We ran r2SCAN+D3(BJ) on C16H11N3 (space group P-1) (at 2 gigapascals) (remark: doubtful) and found that its me* is 4.46 m0.
When Mg3Nb2O8 (space group C2/m) is calculated with GGA-PBEsol, the E_f is -2.77 eV atom⁻¹.